HSE06 ΔSCF on r2SCAN+rVV10 geometries run on uncovered (111) face of In2O3 in its bixbyite form, surface In atom (bonded to 5 O, and to Cl of the adsorbate; 0.9 Å below the adsorbate-free surface's top heavy atom; one of 2 alike) beside reacted BCl3 (split into BCl2 (on O) and Cl (on In)), at a coverage of 0.56/nm² (remark: its lab check passed, but had no case like this; other products may be lower) finished: In 3d5/2 binding energy shift relative to the substrate peak = 0.29 eV